formula	symmetry	case	method	result
BaSr3Mg2Sb3As	Cm	-	r²SCAN	average distance between Sb and its 2 nearest neighbours 2.962 angstrom; average distance between As and its 2 nearest neighbours 2.712 angstrom
Sr2Bi2O7 (strontium bismuth oxide)	Imma	-0.8% strain applied along the [001] axis	r²SCAN	calculated E_gap 0.80 eV
LuZrZnCd intermetallic	I4/mmm	-	PET-MAD-S 1.6 (machine-learned potential)	elastic tensor component C44 45.27 GPa; VRH Poisson's ratio 0.358; polycrystalline longitudinal sound velocity 3.543 km/s; polycrystalline shear wave velocity 1.668 km/s; Debye temperature from elastic constants 201.7 K
Cd4Hg2Se2TeS3	C2	pressure: 2 GPa	PET-MAD-S 1.6 (machine-learned potential)	V/N 27.3 Å³ per atom